[r2SCAN on HSE06 geometries] diamond (C), ruthenium at a substitutional site (Ru(C)), charge -1, spin 1/2, about C3v symmetry, nucleus: C with 4 C at 1.49 to 1.55 Å, 2.7 Å from the atom with the most spin, mean of 3 alike: ∫(ρ↑ − ρ↓) dV over the atom's Voronoi cell = 0.017 electrons
[rev-vdW-DF2//r2SCAN+rVV10] 2×1 reconstructed (001) surface of 3C-SiC covered with H, reaction SiHCl(g) + H* → SiH2Cl* (insertion in a surface bond) at a surface Si atom, 1.52 nm² surface cell (remark: not checked against measurements): ΔE_ads before reaction (negative if bound) = -0.65 eV, reaction energy from separated reactants to product = -1.97 eV
[PBE0-D3(BJ)//ωB97X-D3(BJ)] the gas-phase dissociative electron attachment e⁻ + Si(OMe)3(dmae) → Si(OMe)3⁻ + dmae, dmae: 2-dimethylaminoethoxo (remark: not checked against measurements): thermochemical threshold at 0 K = 3.66 eV
[HSE06-D3(BJ)//r2SCAN+rVV10] chlorine-terminated Ge(110) surface, reaction BH3(g) + Cl* → BH2* + HCl(g) (exchange with a surface group; the two bonds swap partners) at a surface Ge atom, 1.36 nm² surface cell (remark: not checked against measurements; includes the strain of a crowded layer): ΔE_ads before reaction (negative if bound) = -0.16 eV, reaction energy from separated reactants to separated products = -0.18 eV
[r2SCAN+rVV10] bare Mo(110), band of the bend of CH bonded to two C and Mo (the 5th highest in wavenumber of 6 such; one mode per cell) at the reacting site after the step aniline → NHPh* + H* (aniline dissociates at a bond to H), 1.1 nm² cell (remark: such values missed their lab check in r2SCAN+rVV10; the product may have lower forms): harmonic frequency = 822 cm-1
[r²SCAN] amorphous gallium zinc oxide with an atomic Ga:Zn ratio of 1:5, Zn atom (bonded to 4 O; 3.59 Å from the defect) at an O vacancy holding one H (charge +1; as H on metal; the missing O was bonded to 1 Ga and 2 Zn; nearest metals Ga at 1.7 Å, Zn at 1.9 Å, Zn at 2.1 Å, Ga at 3.2 Å and Zn at 3.2 Å) (remark: not checked against measurements; a learned potential made the glass; without the cell's charged background, about 0.2 eV higher per unit of positive charge; with the core hole its sign may differ): initial-state ΔBE(Zn 1s) vs. the Zn mean in the defect-free film = 0.25 eV, initial-state chemical shift of the Zn 1s XPS binding energy from the same atom's defect-free value = 0.10 eV
[r2SCAN on r2SCAN+rVV10 geometries] hydroxylated monoclinic HfO2(-111), with 2.3 terminal OH and 2.3 bridging OH per nm², surface Hf atom (bonded to 6 O, and to Se of the adsorbate; 1.8 Å below the adsorbate-free surface's top heavy atom) beside intact adsorbed H2Se, coverage 0.76 per nm² (remark: at best metastable, as a reacted form is lower): net Bader charge of the hafnium atom in the ground state = 2.61 e, Bader charge on core-ionised Hf, counting the hole's positive charge = 2.72 e
[DD-PBE0 on HSE06 geometries] rutile TiO2 (P42/mnm), Ru on Ti's site, charge +1, spin 3/2, about D2h symmetry, nucleus: O with 1 Ru at 1.93 Å and 2 Ti at 2.00 to 2.02 Å, 1.93 Å from the atom with the most spin, mean of 4 alike: a_iso(¹⁷O) = -2.64 MHz, ¹⁷O dipolar hyperfine coupling T (A∥ = a_iso + 2T) = 4.89 MHz, ¹⁷O quadrupole coupling constant = -3.34 MHz, ∫(ρ↑ − ρ↓) dV over the atom's Voronoi cell = 0.164 electrons
[r2SCAN+rVV10 on r2SCAN geometries] Fe dissolved interstitially in low-k organosilicate glass (SiCOH) with two CH3 groups for every three Si, Fermi energy at midgap (remark: not checked against measurements; the glass is a bond-switching model; a higher charge may be more stable): most stable charge state = 1 e
[ωB97M-V/SMD//B3LYP-D4] fourth transition state in the aqueous cleavage of the Si-N bond of Si(NH2)2(OH)-N(SiH3)2 (a cluster model of silicon nitride) by H3PO4 with H3O⁺, 3 further explicit waters, etchant at 1 mol/L, its parts already together, associative path; at this point: H transfer: Wiberg bond index (WBI) for the Si-N bond to the departing group = 0.54, partial charge on the central Si from IAO population analysis = 1.75 e, charge of the departing N atom in the intrinsic atomic orbital basis = -1.22 e
[r2SCAN+rVV10] cluster of 3 Ni atoms on bare CoSi₂(111) ending in Si-Co-Si, lowest-energy flat-lying configuration (remark: the flat form isn't level): shortest Ni-Ni distance in the cluster = 2.51 Å, minimum distance to surface Si atoms = 2.24 Å, Bader net charge on the supported cluster (positive = electron-deficient) = -0.60 e, net spin magnetization of the cluster by Hirshfeld partitioning = 0.9 μ_B, energy to detach the cluster from the support with its shape held frozen (positive if bound) = 12.07 eV
[HSE06 (relaxed in HSE06)] one Cl atom replacing one O atom in a-InGaZnO₄ cooled at a rate of 270 K ps⁻¹, parent site O, CN = 3: Ga (1.82 Å), In (2.14 Å), In (2.32 Å) (remark: a learned potential made the glass; not checked against measurements; one site in one model; one of its charges may have a lower form; includes a lasting rearrangement of the glass): (+/-) CTL below the CBM = -0.47 eV
[r2SCAN + T-matrix] B1 N1 (F-43m, No. 216), phosphorus interstitial (Pᵢ), charge state +1 (remark: not checked against measurements; the defect's scattering is probably a little low; a charged defect's resonance can depend on the cell's size): f_res,min from the phonon scattering phase shifts, sharp or broad resonance = 6.2 THz
[r2SCAN ΔSCF] amorphous multicomponent oxide with In, Ga and Zn cations in a mole ratio of 5:1:3, Zn atom (neighbours O at 1.92, 1.95 and 1.98 Å; H at 1.77 Å; nearest metal In at 2.98 Å; 1.76 Å from the defect) at an O vacancy holding one H (charge -1; as H on metal; the missing O was bonded to 4 In; nearest metals In at 1.7 Å, In at 1.8 Å, In at 2.2 Å, In at 2.4 Å and Zn at 3.2 Å) (remark: not checked against measurements; a learned potential made the glass; it may ionize in a larger cell; metals trap two of the electrons, and in HSE06 such forms are almost never as stable as charge +1; without the cell's charged background, about 0.2 eV higher per unit of positive charge): Zn 2p core-level shift (CLS) from the mean Zn binding energy in the pristine film = -0.18 eV
[r2SCAN on HSE06 geometries] zinc-blende GaP (F-43m), Cu on Ga's site, charge 0, spin 1, about C3v symmetry, nucleus: P with 4 Ga at 2.36 to 2.38 Å, 5.92 Å from the atom with the most spin, mean of 6 alike (remark: sensitive to the k-mesh; the isotropic part lacks core polarization): ³¹P Fermi contact hyperfine constant = 15.5 MHz, anisotropic part of the ³¹P hyperfine tensor, (A∥ − a_iso)/2 = 7.50 MHz
[RPBE on r2SCAN geometries] VN (P-6m2), Bi migration by the vacancy mechanism, on N's site, paired with a vacancy of N (remark: the same calculation in r2SCAN missed its lab check; a structure wasn't relaxed in its final electronic state; an upper bound): activation energy of diffusion at a fixed vacancy concentration = 2.95 eV
[r2SCAN+rVV10] supported In_3 cluster on NH₂- and NH-covered β-Si₃N₄(10-10) (4.5 and 4.5 per nm², respectively), not reacted with the substrate (remark: this method missed its lab check; may include a change of the surface itself; the flat form isn't level): E_upright/heaped − E_flat = 0.19 eV
[r2SCAN-D4//ωB97X-D3(BJ) (ωB97X-V for some structures)] gas-phase oxidative addition Ru(cymene) + H2S → RuH(cymene)(SH), cymene: p-cymene (remark: the same calculation in ωB97M-V missed its lab check on transition metals' reaction enthalpies): ΔH_rxn at 298 K = -279.8 kJ mol⁻¹
[r2SCAN+rVV10] bare α-quartz SiO₂(0001) closed by siloxane bridges, etch step (*O)SiF3 + Cl2(g) → *OCl + SiClF3(g) (Cl2 breaking the last Si-O back bond; once the site has reacted with 3 HF), 1.44 nm² surface cell: Si-Cl distance at the transition state (a bond that the reaction forms) = 3.07 Å, O-Cl distance at the transition state (a bond that the reaction forms) = 1.96 Å, TS bond distance of the Cl–Cl bond cleaved in the reaction = 2.22 Å, silicon–oxygen separation in the transition state for the bond that breaks = 2.76 Å
[PBEsol on HSE06 geometries] diamond cubic Si (Fd-3m), Au on Si's site next to interstitial vanadium (V, which isn't a vacancy), charge 0, spin 1, about C3v symmetry, nucleus: Si with 4 Si at 2.33 to 2.36 Å, 4.79 Å from the atom with the most spin, mean of 3 alike: ∫(ρ↑ − ρ↓) dV over the atom's Voronoi cell = 0.017 electrons
[HSE06] O3 Pb1 Zr1 (Pbam, No. 55), lithium interstitial (Liᵢ), chemical potentials referenced to the elemental phases (remark: a lower state may be missing; not checked against measurements): midgap formation energy = -1.46 eV, q minimizing the formation energy E_f(q) at EF = Eg/2 above the VBM = 1 e, energy of formation for net charge +1 with the electron chemical potential at the VBM = -3.42 eV
[PBEsol] polar orthorhombic (Pca21) Hf0.25Zr0.75O2 with Ti on 6.25% of the cation sites, stress-free, one quasi-random Zr23Hf7Ti2O64 cell, uniform polarization reversal through the tetragonal structure (remark: not checked against measurements): switching barrier Eb = 44.9 meV per formula unit, E_reversed − E_initial (dopants fixed in place) = 2.3 meV per formula unit, switched charge density along c divided by two (Ps) = 54.1 μC/cm2
[r2SCAN+rVV10 on rev-vdW-DF2 geometries] bare tetragonal SrTiO3(001), SrO-ended, ordered monolayer of the alcohol C18H38O (R-OH → RO* + H*, R = octadecyl, H* on a surface anion), 4.95 molecules per nm², 3 per cell (remark: this kind of calculation missed its lab check; such changes were mostly too negative): vacuum level shift ΔE_vac on coating, excluding band bending = 2.01 eV
[r2SCAN+rVV10//rev-vdW-DF2] reaction Si2Cl6* → 2 SiCl3* on Si-terminated IrSi(011) (axes b < a < c) precovered with 3.8 PF3 per nm², surface cell area 1.57 nm² (remark: the same calculation in rev-vdW-DF2 missed its lab check on clean surfaces' barriers; only an estimate, as no saddle converged): forward barrier Ea,fwd, referenced to the adsorbed reactant = 2.30 eV, TS energy vs. gas-phase reactant = 1.68 eV